- ordered PbS0.5Se0.5 (P4/mmm, no. 123), (110) face, 6.0 Å thin film: LDA (remark: doubtful: it includes the strain energy of another functional's geometry) specific surface energy 0.31 J/m2
- Ga2 Se3 (P6_122, no. 178), (0001) face, 6.4 Å thin film: CHGNet 0.3.0+D3(BJ) (machine-learned potential) specific surface energy 0.15 J/m2